Computed values

Within r2SCAN, BaCaAu3 (Cmcm, No. 63) is found to have a permittivity at 633 nm (ε1) of -3.8 and a permittivity at 633 nm (ε2) of 11.

ErPtGe (Pnma, No. 62) was studied in r2SCAN, where its volume equals 19 Å³/atom.

Rb2ZrIBr5 (I4mm) was studied in r2SCAN+rVV10, where its hole mass (in the ab plane) equals 1.8 m_e and its hole mass (along c) equals 0.67 m_e.

MgMn2Se3 (Immm, No. 71) was studied in r2SCAN shifted to the HSE06 gap, where its refractive index at 589 nm (along a) equals 2.91, its refractive index at 589 nm (along b) equals 2.92 and its refractive index at 589 nm (along c) equals 2.87.